[hybrid DFT (HSE06)] AgGeF5 [No. 15]: calculated minimum direct band gap = 4.14 eV, calculated band-gap energy (incl. SOC) = 4.03 eV
[DFT (r2SCAN)] Y2Ir4ZnGa3 [No. 115]: ⟨V_Bader⟩(Y) = 15.2 Å3, ⟨V_Bader⟩(Ir) = 23.8 Å3, ⟨V_Bader⟩(Zn) = 13.2 Å3, ⟨V_Bader⟩(Ga) = 13.1 Å3
[DFT (r2SCAN)] Nb2Ni9Al [No. 123]: single-crystal elastic constant C11 = 304 GPa, single-crystal elastic constant C12 = 178 GPa, single-crystal elastic constant C13 = 177 GPa, single-crystal elastic constant C33 = 297 GPa, single-crystal elastic constant C44 = 116 GPa, single-crystal elastic constant C66 = 120 GPa
[DFT (r2SCAN)] La2ZrPt3Ge4 [No. 115]: ⟨q_Bader⟩(La) = 1.62 e, ⟨q_Bader⟩(Zr) = 1.50 e, ⟨q_Bader⟩(Pt) = -1.32 e, ⟨q_Bader⟩(Ge) = -0.19 e